First-principles data

At the ωB97X-D3(BJ) level, gaseous Ru(EtCp)Et⁻ (doublet, anion of: ethyl(ethylcyclopentadienyl)ruthenium) shows a shortest Ru-C distance (center to ligand) of 2.096 Å, a longest Ru-C distance (center to ligand) of 2.254 Å and a C-Ru-EtCp angle of 146 degrees. At the rev-vdW-DF2//r2SCAN+rVV10 level, the reaction Ru(PhEt)(Et-chd) → Ru(PhEt)* + Et-chd* (Ru(PhEt)(Et-chd) = (1-ethyl-1,4-cyclohexadiene)(ethylbenzene)ruthenium) at a full inhibitor layer of pyridine (bound by pyridine → pyridine*; 2.5 per nm²), less one molecule per cell, on clean ruthenium (0001) surface (surface cell area 1.57 nm²) (remark: not checked against measurements; the top may be a constrained point on the way into the layer) shows a transition-state energy (relative to the separated reactants) of -0.70 eV and a shift of the transition-state energy by the inhibitor (inhibited less uninhibited surface, each at its best site) of 0.96 eV.